With MACE-MPA-0 (machine-learned potential), we obtain for Na2InGaTe4 (space group Amm2) a lowest q = 0 optical phonon frequency ν_opt (minus sign if imaginary) of 26.19 cm^-1.

With GGA-PBEsol, we obtain for Cu7 Ru2 (space group Immm) a lowest q = 0 optical phonon frequency ν_opt (minus sign if imaginary) of 52.24 cm^-1.

Calculations on Ir1 Li2 Mg1 (space group P4/mmm) with DFT-LDA yield a lowest q = 0 optical phonon frequency ν_opt (minus sign if imaginary) of 176.5 cm^-1.

Calculations on TiWMo2Co12 (space group P-6m2) with EAM (force field) yield a lowest q = 0 optical phonon frequency ν_opt (minus sign if imaginary) of -66.07 cm^-1.

With SevenNet-0 (machine-learned potential), we obtain for Er1 O2 Pt1 (space group R3̄m) a lowest q = 0 optical phonon frequency ν_opt (minus sign if imaginary) of 74.37 cm^-1.

With MACE-MPA-0 (machine-learned potential), we obtain for Pd6Au5Ag (space group P2/m) a lowest q = 0 optical phonon frequency ν_opt (minus sign if imaginary) of 53.62 cm^-1.

Calculations on Cd1 Hf1 N2 (space group P3m1) with PET-OMAD-S+D3(BJ) (machine-learned potential) yield a lowest q = 0 optical phonon frequency ν_opt (minus sign if imaginary) of 64.99 cm^-1.

Calculations on Pt3 Rh1 (space group Pm3̄m) (under biaxial strain of +2.4% in the (001) plane, other dimensions fixed) with GGA-PBEsol yield a lowest q = 0 optical phonon frequency ν_opt (minus sign if imaginary) of 113.8 cm^-1.

Calculations on Ag2 Hf1 S2 Se1 (space group C2/m) with PET-OMAD-S (machine-learned potential) yield a lowest q = 0 optical phonon frequency ν_opt (minus sign if imaginary) of 22.41 cm^-1.

Calculations on Al8 W1 (space group I4/mmm) with GGA-PBEsol yield a lowest q = 0 optical phonon frequency ν_opt (minus sign if imaginary) of 111.5 cm^-1.

Calculations on SrAgZn (space group P-62m) with GGA-PBEsol yield a lowest q = 0 optical phonon frequency ν_opt (minus sign if imaginary) of 40.67 cm^-1.

With PET-OMat-S (machine-learned potential), we obtain for Mn2 Ti1 V6 (space group C2/m) a lowest q = 0 optical phonon frequency ν_opt (minus sign if imaginary) of 97.56 cm^-1.

With MACE-MPA-0 (machine-learned potential), we obtain for Al2 Cu1 Ni2 Rh1 (space group Amm2) a lowest q = 0 optical phonon frequency ν_opt (minus sign if imaginary) of 123.7 cm^-1.

Calculations on NbAu6Zn (space group P4/mmm) with HSE06 hybrid DFT yield a lowest q = 0 optical phonon frequency ν_opt (minus sign if imaginary) of -32.77 cm^-1.

With SevenNet-0 (machine-learned potential), we obtain for Cs2 Fe1 H4 (space group I4/mmm) a lowest q = 0 optical phonon frequency ν_opt (minus sign if imaginary) of -208.5 cm^-1.

With SevenNet-l3i5 (machine-learned potential), we obtain for Co3 Ni2 Pt1 (space group P3m1) a lowest q = 0 optical phonon frequency ν_opt (minus sign if imaginary) of 48.17 cm^-1.